DFT results

- K1 O4 Rb1 U1 (I4mm, no. 107): r2SCAN shifted to the HSE06 gap absorption threshold for vertical transitions at α = 1 μm⁻¹ 4.66 eV, computed absorption onset relative to the band gap 0.80 eV, absorption threshold for vertical transitions at α = 10 μm⁻¹ 4.71 eV, coefficient of direct absorption for 589 nm light 0.00 per μm, ideal solar conversion efficiency of a 0.5 micron thick PV cell without phonon-assisted absorption 0.0 %